Simulation summary

Task: estimate the PBE+D3(BJ) result for β-GaS (+1.5% isotropic strain within the (0001) plane).
Answer: lowest ω_opt(Γ) (< 0 if imaginary) 24.10 cm-1